{"compound": "AlMe2Cl adsorbed on GaN(0001), with three Cl for every four top Ga atoms", "system": "molecularly adsorbed at 0.95 per nm²", "method": "r2SCAN+rVV10", "remark": "the slab has an unscreened polarization field; at best metastable, as a reacted form is lower in r2SCAN+rVV10; a bond of the surface opens", "slab deformation energy [eV]": 1.97, "adsorbate contribution to the deformation energy [eV]": 2.47, "interaction energy between the deformed adsorbate and the deformed surface [eV]": -5.16, "non-local dispersion part of the adsorption energy [eV]": -0.39}